Computed values

monoclinic La2Cu7Al3 (P2/m, No. 10) by DFT-r2SCAN -> average Bader volume per La atom 21.3 Å3, average Bader volume per Cu atom 16.7 Å3, average Bader volume per Al atom 12.9 Å3